Computed values

[HSE] BaCaAuAg in F-43m: V/N = 29.9 Å³/atom